{"compound": "ordered GaTe0.25Se0.5S0.25", "space_group": "P3m1", "method": "LDA", "m_e* [m_e]": 0.09}